Calculated properties

At the LAK on r²SCAN geometries level, an O atom (bonded to 2 In and 1 Ga; 2.86 Å from the defect) at an O vacancy (charge +2; the missing O was bonded to 3 In; nearest metals In at 2.1 Å, In at 2.2 Å, In at 2.2 Å, Zn at 3.0 Å and In at 3.2 Å) in amorphous InGaZnO4 (remark: such values missed their lab check; a learned potential made the glass) shows a ¹⁷O C_Q of 4.93 MHz.
According to transition-state theory on HSE06-D3(BJ)//r²SCAN+rVV10, the reaction Si3H8(g) + H* → SiH3* + Si2H6(g) (exchange with a surface group; the two bonds swap partners) at a surface Ge atom on Ge(110) surface covered with adsorbed hydrogen (surface cell area 1.36 nm²) (remark: not checked against measurements; a lower path may exist) has a log10 of the number of barrier crossings per second per free site from the gas at 1 Torr, 300 °C of -13.8, a log10 of the number of barrier crossings per second per free site from the gas at 1 Torr, 400 °C of -11.5, a log10 of the number of barrier crossings per second per free site from the gas at 1 Torr, 500 °C of -9.8, a log10 k (s⁻¹) for barrier crossing from the adsorbed state, 300 °C of -6.4, a log10 k (s⁻¹) for barrier crossing from the adsorbed state, 400 °C of -3.6 and a log10 k (s⁻¹) for barrier crossing from the adsorbed state, 500 °C of -1.6.
At the harmonic transition-state theory on r²SCAN+rVV10//rev-vdW-DF2 level, the conversion of star-type C4* to CCC* by loss of C* on the silicon-terminated (10-12) face of NbSi₂ (star-C4: three bare carbon atoms around a fourth) (remark: the same calculation in rev-vdW-DF2 missed its lab check on barriers; the surface itself rearranges) shows a decadic logarithm of the forward rate coefficient in s⁻¹ at 200 °C of 3.3, a decadic logarithm of the forward rate coefficient in s⁻¹ at 300 °C of 5.0 and a decadic logarithm of the forward rate coefficient in s⁻¹ at 400 °C of 6.3.
According to DFT (PBEsol), the C atom at the Cu/Ta₂N coincidence interface with Cu(111) parallel to Ta-terminated trigonal Ta₂N(0001) (1 solute per 0.72 nm², 13:9 surface unit cell match, twist angle 13.9°, Ta₂N strain -1.2% and -1.2%) (remark: the same calculation in r2SCAN missed its lab check; an idealized interface, with no sites tried inside the Ta2N; the conductor would break within itself first) has a free-surface minus interface segregation energy per solute atom (Rice-Wang, negative = embrittling), with the solute on the Cu fracture surface of 1.61 eV.
At the r²SCAN+rVV10 level, ZrO₂, polar orthorhombic phase (Pca21) (stress-free, single domain, axis 1 the long one and 3 along the polarization as counted from fluorite) (remark: not checked against measurements) shows a stress-form piezoelectric constant (e33) of -1.66 C m⁻², a stress-form piezoelectric constant (e31) of -1.67 C m⁻², a stress-form piezoelectric constant (e32) of -1.91 C m⁻², a stress-form piezoelectric constant (e15) of -0.26 C m⁻² and a stress-form piezoelectric constant (e24) of 0.73 C m⁻².
At the RPBE//rev-vdW-DF2 level, Rh5Si3 [Pbam] (remark: not checked against measurements) shows a Gibbs free energy of formation at 200 °C (harmonic approximation) of -0.747 eV/atom, a Gibbs free energy of formation at 300 °C (harmonic approximation) of -0.750 eV/atom and a Gibbs free energy of formation at 400 °C (harmonic approximation) of -0.752 eV/atom.
At the r²SCAN on r²SCAN+rVV10 geometries level, an O atom (in C5H8O2; bonded to C, and to Si of the surface; accepting an H bond from O) of reacted acetylacetone (enol) (turned into C6H11O2 (with CH3 from the slab, on Si)) on (101) face of alpha-cristobalite (SiO₂) bearing 4.9 silicon-bonded CH₃ groups per square nanometer (adsorbed at a surface density of 0.61 × 10¹⁴ per cm²) (remark: other products may be lower) shows a net Bader charge of the oxygen atom in the ground state of -1.39 e, an O Bader charge (core-hole state, incl. hole charge) of -0.80 e and a core-hole-induced increase in the adsorbate's Bader electron count (overestimates CT) of 0.31.
At the RPBE//rev-vdW-DF2 level, NH₂ adsorbed on Ru(0001) with an O precoverage of 5.9 nm⁻² (1.02 nm² surface supercell) (remark: the same calculation in rev-vdW-DF2 missed its lab check on clean surfaces) shows a formation energy w.r.t. NH₃(g) + H₂(g) of 0.07 eV and an adsorption energy difference from the bare surface (positive if weaker) of 0.25 eV.
According to rev-vdW-DF2//r²SCAN+rVV10, the reaction Cl* + H* → HCl(g) (recombinative desorption) at the two atoms of one dimer (Ge-Cl and Sn-H) on otherwise H-covered Ge(001)-2×1 (2.56 nm² cell) (remark: r2SCAN+rVV10 missed its lab check on barriers) has an activation barrier of 1.28 eV, a reverse reaction barrier relative to the adsorbed product state of 0.18 eV and an energetic span of the reaction path, desorption included (largest rise from any state to a later one) of 1.34 eV.
At the rev-vdW-DF2 level, CpH adsorbed on Ni/Si-terminated NiSi(010) (axes b < a < c) shows a shortest interfacial C–Si bond, adsorbate C to surface Si of 1.93 Å, a shortest interfacial C–Ni bond, adsorbate C to surface Ni of 2.17 Å and a longest intra-adsorbate C-C bond length of 1.56 Å.
At the a mean-field microkinetic model on optB88-vdW//rev-vdW-DF2 (worse than guessing on published processes) level, thermally driven ALD of Rh on Rh(111) with (1,5-cyclooctadiene)(2,4-pentanedionato)rhodium followed by Si₂H₆ (doses: 10 Pa for 2 s then 100 Pa for 10 s, with 5 s purges, acac: acetylacetonate, cod: 1,5-cyclooctadiene) (remark: this model missed its lab check; the model has no sink for the precursor's carbon, so any that stays limits growth; no growth of Rh, with solid SiC favoured; that may be false, as this functional puts deposition too far uphill) shows a net Rh growth per cycle at 400 °C of 0.00 atoms/nm².
According to optB88-vdW//rev-vdW-DF2, the reaction CH2C(C)OH* → CHC(C)OH* + H* on Ir(211) (remark: the same calculation in rev-vdW-DF2 missed its lab check) has a forward activation barrier from the adsorbed reactant of 0.07 eV.
At the ωB97M-V//ωB97X-D3(BJ) level, gaseous W(CO)5 (name: pentacarbonyltungsten) (remark: not checked against measurements; far from the other functionals) shows a first vertical ionization energy of 8.08 eV and an AIE of 7.90 eV.
At the transition-state theory with Eckart tunneling on r²SCAN-D4//ωB97X-D3(BJ) level, the gas-phase conversion of TiBr₄ to Ti(SiCl₃)Br₃ via silylation by Si₂Cl₆ with release of SiBrCl₃ (remark: not checked against measurements) shows a log10 rate constant (cm3 molecule-1 s-1, 100 °C, high-P limit) of -48.8, a log10 rate constant (cm3 molecule-1 s-1, 200 °C, high-P limit) of -41.7, a log10 rate constant (cm3 molecule-1 s-1, 300 °C, high-P limit) of -37.1 and a log10 rate constant (cm3 molecule-1 s-1, 400 °C, high-P limit) of -33.9.
According to HSE06-D3//r²SCAN+rVV10, SF₆ on a suspended single layer of WSe₂ (0.66 intact molecules per nm²) (remark: not checked against measurements) has an E_slab+ads − E_slab − E_ads,free of -0.28 eV.
According to LC-ωPBE-D3(BJ)/SMD//B3LYP-D4, the Si–C bond-breaking reaction of Si(OH)F₂-CH₂SiH₃ (a cluster modeling SiC or SiCO) with HF₂⁻ in water (with 3 extra explicit water molecules and 1 M etchant, via an associative route) (remark: this method missed its lab check; B3LYP-D4 and ωB97M-V disagree, so the saddle may be misplaced) has an activation free energy at 25 °C (largest rise from the reactants or any earlier minimum) of 117.9 kJ mol⁻¹ and a lg(k/s⁻¹) per bond from Eyring theory at 25 °C and c(etchant) = 1 mol/L of -7.9.
At the r²SCAN ΔSCF on r²SCAN+rVV10 geometries level, a surface O atom (bonded to 2 Al, and to Hf of the adsorbate; level with the adsorbate-free surface's top heavy atom; one of 3 alike) beside the adsorbed product of the step O-H* + (O)2Hf(NEtMe)2* → (O)3Hf(NEtMe)* + HNEtMe (earlier: Hf(NEtMe)4 binds at O-H and loses NEtMe as HNEtMe, then the grafted group loses NEtMe as HNEtMe to another O-H) on hydroxylated α-Al₂O₃ (0001) facet with bridge-bonded OH at a surface concentration of 15.3/nm² (adsorbed at a surface density of 0.73 × 10¹⁴ per cm²) (remark: its lab check passed, but had no case like this; the product may have lower forms) shows an O 1s core-electron binding energy (CEBE) from the adsorbate-free substrate's vacuum level on a scale anchored to one measured line of 534.21 eV, a XPS chemical shift of O 1s from the substrate component of -0.03 eV, an initial-state term of ΔE_B(O 1s) relative to the substrate line of 0.04 eV and an O 1s final-state shift vs. the substrate line of -0.07 eV.
According to RPBE//rev-vdW-DF2, TaCl₅ adsorbed on the Si-terminated TaSi₂(10-12) surface (remark: the same calculation in rev-vdW-DF2 missed its lab check) has a chemisorption or physisorption energy (negative if bound) of -0.06 eV and an E_form (ref. Ta(s), HCl(g), H₂(g)) of -3.80 eV.
According to detailed balance with unit sticking on r²SCAN+rVV10//rev-vdW-DF2, SiH₄ adsorbed on CoSi(100) exposing both Co and Si atoms (remark: the same calculation in rev-vdW-DF2 missed its lab check on binding energies; the slab's lower magnetic state isn't used) has a log10 of the thermal desorption rate constant k_des in s⁻¹ at 200 °C of 2.1, a log10 of the thermal desorption rate constant k_des in s⁻¹ at 300 °C of 4.5 and a log10 of the thermal desorption rate constant k_des in s⁻¹ at 400 °C of 6.1.
According to DFT (r2SCAN), B in an interstitial position (Bᵢ) in zinc-blende Si₀.₅Ge₀.₅ (an ordered alloy, charge -1, Cs symmetry, local vibrational mode: the 4th highest of 5 found about its light atoms, in a phonon gap) (remark: its lab check passed, but had no case like this; the defect has a further local mode, which wasn't calculated; may depend on the cell's size and k-points) has a ¹¹B→¹⁰B isotope shift of the harmonic frequency for the defect's B atom of 1.5 cm^-1.
According to ωB97M-V/SMD//B3LYP-D4 with no outer waters, the aqueous conversion of [Sb(C2H6O7P2)(OH)(H2O)] (seesaw, singlet, ligand bound by 2 phosphoryl O, protonated at alcohol O and phosphoryl O ×2) to [Sb(C2H5O7P2)(H2O)2] (square pyramidal, singlet, ligand bound by 1 alcohol O and 2 phosphoryl O, protonated at phosphoryl O ×2) (balanced by liquid water; ligand, in any protonation state: 1-hydroxyethane-1,1-diphosphonate) (remark: not checked against measurements) has a ΔG⦵ at 25 °C of 7.7 kJ mol⁻¹.
At the ωB97M-V//r²SCAN+rVV10 level, the reaction Si-H* + AlMe3 → Si-AlMe2* + CH4 (ligand exchange on a hydrogen-ended surface) on silicon (100)-(2×1) surface, dimer dangling bonds each saturated by one H (surface cell area 1.18 nm²) (remark: not checked against measurements) shows a barrier height referenced to the adsorbed state of 1.25 eV, an apparent activation energy (TS relative to the separated reactants) of 0.71 eV, a reverse reaction barrier relative to the adsorbed product state of 1.59 eV and an energetic span of the reaction path, desorption included (largest rise from any state to a later one) of 1.25 eV.
According to DFT (r2SCAN), platinum impurity atoms dissolved in zirconium nitride ZrN [Fm-3m] (chemical-potential range limited by precipitation of the pure elements or by vacancies forming spontaneously, without other compounds as competing phases) (remark: not checked against measurements) has an activation energy for interstitial diffusion at equilibrium under Zr-rich conditions, referenced to the most stable site of 7.81 eV and an activation energy for interstitial diffusion at equilibrium under N-rich conditions, referenced to the most stable site of 7.41 eV.
According to r²SCAN on HSE06 geometries, a Fe atom occupying a Si lattice site (Fe_Si) in β-Si₃N₄ [P6₃/m] (charge +1, spin 5/2, about Cs symmetry, nucleus: Si with 4 N at 1.71 to 1.76 Å, 3.23 Å from the atom with the most spin) (remark: a state with opposed spins is lower; not HSE06's ground state; the isotropic part lacks core polarization) has a ²⁹Si Fermi contact term of 4.30 MHz and an anisotropic ²⁹Si hyperfine constant b (A∥ = a + 2b) of -0.36 MHz.